Calculated properties

HSE06@PBE run on In2SeS, sheet, bilayer, parallel stacking, Se above a hollow site (remark: doubtful) finished: electron affinity χ = 4.66 eV
r2SCAN+D3(BJ) run on SnO2 (tin dioxide), sheet, double layer, interlayer rotation 180°, O–O eclipsed across the interface finished: electron affinity χ = 5.75 eV
PBEsol+D3(BJ) run on Bi2S3 (bismuth sulfide), sheet, bilayer, 180° twist, S on top of Bi finished: electron affinity χ = 5.17 eV
r²SCAN run on Sb2Se2Te, sheet, two layers, turned 180°, Se over Te (remark: doubtful) finished: electron affinity χ = 4.07 eV
LDA run on WSeTe, sheet, two layers, turned 180°, Te over a hollow (remark: doubtful) finished: electron affinity χ = 4.68 eV
PBE+D3(BJ) run on GaSe, sheet, two layers, turned 180°, Se over Ga finished: electron affinity χ = 3.97 eV
PBEsol+D3(BJ) run on CaCl2, sheet, two layers, parallel, Cl over Cl finished: electron affinity χ = 2.54 eV
PBE+D3(BJ) run on PtSe2 (platinum diselenide), sheet, bilayer, parallel stacking, Se over Se finished: electron affinity χ = 4.49 eV